Calculated properties

| crystal | functional | r(Y–H) for the bond formed in the first product [Å] | Y–H Mayer bond order in the first product (new bond) | Hirshfeld charge q(Y) in the first product [e] | newly formed Si–Cl bond distance in product 2 [Å] | Mayer's bond order for the new silicon-chlorine bond in the second-listed product | Hirshfeld (stockholder) charge on the second product's Si atom [e] |
|---|---|---|---|---|---|---|---|
| YCl3 + SiH2Cl2 → YHCl2 + SiHCl3 (gas-phase ligand exchange) | ωB97X-D3(BJ) | 1.97 | 0.95 | 0.86 | 2.03 | 1.22 | 0.35 |